DFT results

With r2SCAN meta-GGA, we obtain for Sc$_{4}$InN$_{5}$ (scandium indium nitride) (space group R$\bar{3}$m) a formation energy from the elements of -1.75 eV/atom.